DFT results

| crystal | space group | case | method | total energy per atom referenced to zero strain [meV/atom] | average in-plane normal stress (+ tensile, − compressive) [GPa] |
|---|---|---|---|---|---|
| ordered Ge0.75Si0.25 | P3m1 | (0001) biaxial strain, ε = -1.2% | Tersoff (force field) | 3.828 | -2.388 |
| 2H-WSe2 | P63/mmc | +3% biaxial strain in the (0001) plane | GFN1-xTB (tight binding) | 20.25 | 5.458 |